First-principles data

Compound; Space group; System; Method; Result
Ca₂Pd₄AgSb₃; No. 115; -; vdW-DF3-opt1; formation energy -0.65 eV/atom
HfPt9Sn2; P4/mmm; -; DFT-r2SCAN; "lattice constant a 4.015 Å; lattice constant c 12.09 Å"
RhPO₅; No. 15; Pᵢ⁰ center, calculated in a cell of 28 atoms; DFT-PBEsol; "density of states within about 0.4 eV of the Fermi level 0.292 states/eV per atom; spin polarisation near the Fermi level -5.19 %; net spin moment of the cell 0.818 μB; largest spin moment on one atom 0.230 μB"
Mn₆Co₅Pt; No. 71; (001) face, 6.1 Å thick film; DFT-HSE06; "density of states within about 0.2 eV of the Fermi level 0.238 states/eV per atom; spin polarisation near the Fermi level 16.39 %; largest spin moment on one atom 4.049 μB"